Simulation summary

F on an interstitial site at the (113) twin boundary in C54-structured TiSi2, solute coverage of one atom per 0.72 nm², a < b < c setting | DFT-PBEsol (remark: not checked against measurements; the fracture surfaces are metastable) | ΔW_sep per solute atom (Rice-Wang), as-cleaved solute site, negative for embrittlement: -1.92 eV
the aqueous cleavage of the Si-F bond of Si(SiH3)3-F (a cluster model of silicon after a halogen's etch) by water (helped by HF), 3 further explicit waters, etchant at 1 mol/L, associative path | ωB97M-V/SMD//B3LYP-D4 (remark: this method missed its lab check) | electronic energy of the reactant complex relative to the isolated reactants: -36.1 kJ/mol | relative electronic energy of the adduct intermediate (separated reactants set to zero): -12.0 kJ/mol | relative electronic energy of transition state 2 (Si-F scission and H transfer, separated reactants as zero): 12.1 kJ/mol | relative electronic energy of the product complex (separated reactants set to zero): -8.6 kJ/mol